{"formula": "Pd2Al3", "sg": "No. 164", "case": "D5₁₃ structure, (10-11)[-12-10] shear, all other stress components relaxed", "xc": "r2SCAN", "remark": "the indices depend on the axes' setting, which may be turned 180° about c from the usual one", "bond distance r_Pd–Al (bond with the largest elongation, shear strain 0%) [Å]": 2.565, "bond distance r_Pd–Al (bond with the largest elongation, shear strain 1.4%) [Å]": 2.579, "bond distance r_Pd–Al (bond with the largest elongation, shear strain 3.5%) [Å]": 2.602, "bond distance r_Pd–Al (bond with the largest elongation, shear strain 7%) [Å]": 2.643, "bond distance r_Pd–Al (bond with the largest elongation, shear strain 10.5%) [Å]": 2.688, "bond distance r_Pd–Al (bond with the largest elongation, shear strain 14%) [Å]": 2.735}